| Compound | Space group | System | Theory | Remark | Result |
|---|---|---|---|---|---|
| orthorhombic CdYCsSe3 | Cmcm, No. 63 | cesium-site barium, defect formation energy minimized over growth conditions | r2SCAN+rVV10 with HSE06 band edges | further charges may be stable | formation energy (charge +1, Fermi level at VBM) -0.77 eV; formation energy (charge -1, Fermi level at VBM) 4.73 eV |
| LuxSc1−xVO4 (x = 0.625) | I4_1/amd, No. 141 | random substitutional alloy | HSE06 | - | calculated energy gap including spin-orbit interaction 4.34 eV; calculated band-gap bowing 0.09 eV |
| monoclinic Cs3HSe2O8 (0 0 1) | P2_1/m, No. 11 | top layer O, then Cs, from the bulk band edges | r²SCAN | - | electron affinity 1.74 eV |
| spinel CoCr2O4 | Fd-3m | (110) surface, ending in half a plane of O over half a plane of Cr, half a plane of O and CoCrO2, from the bulk band edges | r2SCAN+U | - | IP 5.98 eV |
| orthorhombic MgCaGe | Pnma, No. 62 | calcium-site lanthanum, defect formation energy minimized over growth conditions | r2SCAN with HSE06 band edges | further charges may be stable | ΔHf (EF = E_VBM + Eg/2) 0.20 eV |
| orthorhombic Ca5Se4S (0 0 1) | Immm, No. 71 | top layer half a layer of CaS, then CaSe, from the bulk band edges | r2SCAN+rVV10 | - | electron affinity 2.23 eV |
| β-gallium oxide | C2/m, No. 12 | copper at an interstitial site, defect formation energy minimized over growth conditions | r2SCAN with HSE06 band edges | - | formation energy (charge +2, Fermi level at VBM) -1.58 eV; formation energy (charge +1, Fermi level at VBM) -0.30 eV; formation energy (charge 0, Fermi level at VBM) 3.85 eV |
| monoclinic LiBS2O8 (0 0 1) | Pc, No. 7 | top layer half a layer of O, then O, half a layer of O and S, from the bulk band edges | r²SCAN | - | electron affinity 2.67 eV |